Simulation summary

formula; space group; system; functional; remark; result
reaction Ir(MeCp)(chd)* → Ir(chd)* + (MeCp)* on Ir(100); -; chd: 1,3-cyclohexadiene; r2SCAN+rVV10//rev-vdW-DF2; the same calculation in rev-vdW-DF2 missed its lab check; energy of the transition state relative to the gas-phase reactant -4.57 eV
VN; Fm-3m; in tension along [111], other stresses relaxed; PBEsol; in r2SCAN the structure is unstable, or nearly so, even before it's strained; "true tensile stress (at 45% tensile strain) 112.4 GPa; true tensile stress (at 47.5% tensile strain) 113.7 GPa; true tensile stress (at 50% tensile strain) 114.5 GPa; true tensile stress (at 52.5% tensile strain) 114.7 GPa; true tensile stress (at 55% tensile strain) 114.0 GPa; true tensile stress (at 57.5% tensile strain) 112.0 GPa"
hydroxylated bixbyite Y2O3(111), with 3.1 bridging OH per nm²; -; "reaction O-H* + Si2Cl6 → O-Si(SiCl3)Cl2* + HCl (first ligand exchange; SiCl3 = trichlorosilyl), 1.94 nm² cell"; HSE06-D3(BJ)//r2SCAN+rVV10; "not checked against measurements; other bonds change too"; "reaction energy (from the separated reactants to the separated products) -2.48 eV; reaction energy (from the separated reactants to the adsorbed products, before desorption) -2.86 eV; desorption energy of the gaseous product 0.39 eV"
interstitial B atom beneath the ZrSi2(021) surface with Si termination; -; cell axes with c < a < b, B density 1.6 nm⁻², best site 2.58 to 5.16 Å into the slab; r2SCAN+rVV10 on rescaled rev-vdW-DF2 geometries; "the same calculation in rev-vdW-DF2 missed its lab check on pure metals; metastable, as a structure with a displaced host atom lies lower"; "absorption energy (B taken from gaseous BH3 minus 3/2 H2, negative if exothermic) 0.90 eV; energy relative to B on the surface 1.65 eV"
the aqueous cleavage of the Zr-O bond of Zr(OH)3-OZr(OH)3 (a cluster model of ZrO2) by H2O2 (keeping its O-O bond); -; 3 further explicit waters, etchant at 1 mol/L, a path on which the metal first binds the new group; LC-ωPBE-D3(BJ)/SMD//B3LYP-D4; "this method missed its lab check; includes the metal's uptake of water; the metal may hold too few waters; forms with a further bridge, which can be much lower, were left out"; "Gibbs energy of the reactant complex relative to the separated reactants (25 °C) -62.7 kJ/mol; Gibbs energy of the first transition state relative to the separated reactants (Zr-O forms, 25 °C) -49.4 kJ/mol; Gibbs energy of the first intermediate relative to the separated reactants (with the bond whole and a new group other than water on the metal, 25 °C) -71.2 kJ/mol; Gibbs energy of the second transition state relative to the separated reactants (H transfer, 25 °C) -71.4 kJ/mol; Gibbs energy of the second intermediate relative to the separated reactants (with the bond whole and a new group other than water on the metal, 25 °C) -97.4 kJ/mol; Gibbs energy of the third transition state relative to the separated reactants (Zr-O forms, Zr-O breaks and H transfer, 25 °C) -43.8 kJ/mol"
amorphous Al2SiO5; -; one Kr atom, at one cell's lowest site, centred 2.55 Å from the nearest atom of the undisturbed glass, closest contact Kr to O 2.78 Å, at rest; r2SCAN+rVV10; a learned potential made the glass; "harmonic wavenumber of the guest with the glass held still (highest mode) 160 cm-1; harmonic wavenumber of the guest with the glass held still (2nd highest mode) 90 cm-1; harmonic wavenumber of the guest with the glass held still (3rd highest mode) 60 cm-1"
GaN; -; Sc substituting for Ga adjacent to a vacant Ga site, global-minimum configuration found for each charge state; HSE06; "the spin is unsure; not checked against measurements"; "change in formation energy at a hydrostatic volume change of -1.5% (charge 0) 160 meV; change in formation energy at a hydrostatic volume change of +1.5% (charge 0) -177 meV; change in formation energy at -2% biaxial strain in the (001) plane (charge 0) 366 meV; change in formation energy at +2% biaxial strain in the (001) plane (charge 0) -505 meV; change in formation energy at -1% strain under uniaxial stress along [100] in the most favourable orientation (charge 0) 67 meV; change in formation energy at +1% strain under uniaxial stress along [100] in the most favourable orientation (charge 0) -85 meV"
the aqueous conversion of [Hf(C6H5O)(OH)3(H2O)2] (distorted octahedral, singlet, ligand bound by 1 phenolic O) to [Hf(C6H5O)(OH)3(H2O)3] (pentagonal bipyramidal, singlet, ligand bound by 1 phenolic O); -; "balanced by liquid water; ligand, in any protonation state: phenolate"; PBE0-D3(BJ)/SMD//B3LYP-D4 with no outer waters; not checked against measurements; standard Gibbs energy change at 25 °C 31.4 kJ/mol
Si-rich a-SiN:H with 13 at.% H (Si52N56H16 model); -; one He atom, at one cell's bottleneck, in a ring of 9 Si and 5 N atoms, centred 1.33 Å from the nearest atom of the undisturbed glass, closest contact He to H 1.87 Å; transition-state theory on r2SCAN+rVV10; "not checked against measurements; the glass is a bond-switching model; uncertain by an order of magnitude or more; a real film may be far more permeable"; "log10 of the permeability in mol/(m s Pa) (that cell's, dilute gas, 25 °C) -30.6; log10 of the permeability in mol/(m s Pa) (that cell's, dilute gas, 200 °C) -24.2; log10 of the permeability in mol/(m s Pa) (that cell's, dilute gas, 400 °C) -21.0"
4H-SiC(0001) fully terminated by H on the top-layer Si atoms, one per atom; -; reaction Si-H* + WF6 → Si-WF5* + HF (ligand exchange on a hydrogen-ended surface), 0.98 nm² supercell; transition-state theory on r2SCAN+rVV10; "not checked against measurements; a lower path may exist; on the hexagonally stacked one of this polytype's two terraces"; "log10 of the rate of crossing the barrier in s⁻¹ (from the gas at 1 Torr, per free site, 100 °C) -36.8; log10 of the rate of crossing the barrier in s⁻¹ (from the gas at 1 Torr, per free site, 200 °C) -28.7; log10 of the rate of crossing the barrier in s⁻¹ (from the gas at 1 Torr, per free site, 300 °C) -23.3; log10 of the rate of crossing the barrier in s⁻¹ (from the gas at 1 Torr, per free site, 400 °C) -19.5; log10 of the rate constant of crossing the barrier in s⁻¹ (from the adsorbed state, 100 °C) -28.4; log10 of the rate constant of crossing the barrier in s⁻¹ (from the adsorbed state, 200 °C) -19.8"
Ti–O bond cleavage in Ti(OH)F2-OTi(OH)3 (a cluster model of TiO2) by H2O2 in aqueous solution with the reagent's O–O bond left intact; -; explicit solvation by 3 further H2O, 1 mol dm⁻³ etchant, mechanism in which the metal first coordinates the new ligand; ωB97M-V/SMD//B3LYP-D4; "this method missed its lab check; includes the metal's uptake of water; the metal may hold too few waters; forms with a further bridge, which can be much lower, were left out"; "Gibbs energy of the reactant complex relative to the separated reactants (25 °C) -23.0 kJ/mol; Gibbs energy of the first transition state relative to the separated reactants (Ti-O forms, 25 °C) -3.2 kJ/mol; Gibbs energy of the first intermediate relative to the separated reactants (with the bond whole and a new group other than water on the metal, 25 °C) -18.5 kJ/mol; Gibbs energy of the second transition state relative to the separated reactants (H transfer, 25 °C) -18.3 kJ/mol; Gibbs energy of the second intermediate relative to the separated reactants (with the bond whole and a new group other than water on the metal, 25 °C) -39.7 kJ/mol; Gibbs energy of the third transition state relative to the separated reactants (2 H transfers, 25 °C) -28.7 kJ/mol"
amorphous In-Zn-O with In:Zn = 1:1; -; "O atom (bonded to 2 In and 2 Zn; to 2 In and 1 Zn without the defect; 2.71 Å from the defect) at interstitial H (charge -1; as H on metal; nearest metals In at 1.9 Å, Zn at 2.0 Å, In at 2.2 Å, In at 3.0 Å and In at 3.4 Å)"; HSE06 on r2SCAN geometries; "such values missed their lab check; a learned potential made the glass; usually not the lowest form at this charge; includes a lasting rearrangement of the glass"; quadrupole coupling C_Q of ¹⁷O -3.13 MHz
monoclinic HfO2; P21/c; In substituting for Hf adjacent to La substituting for Hf, charge -1, spin 1/2, about C1 symmetry, nucleus: O with 1 O at 2.12 Å and 3 Hf at 2.16 to 2.18 Å, with the most spin; HSE06; this charge is never the stable one; net p spin on the atom (in its PAW sphere) 0.421 electrons
(001)-oriented tetragonal P4mm PbTiO3 sandwiched between a SrO-terminated SrRuO3(001) bottom electrode and a SrO-terminated SrMoO3(001) top electrode, electrodes shorted; -; 17 cation planes thick, ending in TiO2, cubic perovskite SrRuO3 and cubic perovskite SrMoO3 strained to fit the film, abrupt single-domain model, polarized away from the top interface, at the interface that the polarization points toward; r2SCAN+rVV10; not checked against measurements; "distance from the film's outermost cations to the electrode's first plane 1.94 Å; buckling of the electrode's first plane 0.27 Å; Bader charge of the nearer half of the electrode -0.27 e/nm²; mean Bader charge of the film's outermost O -1.29 e; greatest height of the film's O beyond its outermost cations -0.19 Å"
reaction of Si(OH)F2-OH with the H2F3⁻ ion in water that breaks the Si-O bond; -; associative attack at 1 molar etchant, with 3 more water molecules included explicitly; ωB97M-V/SMD//B3LYP-D4; this method missed its lab check; Gibbs energy of the product complex relative to the separated reactants (25 °C) -62.3 kJ/mol
Si–O bond cleavage at SiF2-O in the SiF2O(SiH2O)2 ring (a cluster model of strained SiO2) by H3PO4 in aqueous solution; -; associative attack at 1 molar etchant, with 3 more water molecules included explicitly; ωB97M-V/SMD//B3LYP-D4; this method missed its lab check; Gibbs energy of the first intermediate relative to the separated reactants (adduct, 25 °C) 28.6 kJ/mol